crystal, case, theory, q_Bader(ads) [e], ΔΦ_ads [eV], highest adsorbate normal-mode frequency (harmonic approximation) [cm⁻¹]
HI adsorbed on the (110) face of molybdenum already covered with 2.3 cyclopentadienyl ligands per square nanometer, surface cell area 1.75 nm², rev-vdW-DF2, -0.29, 0.17, 1116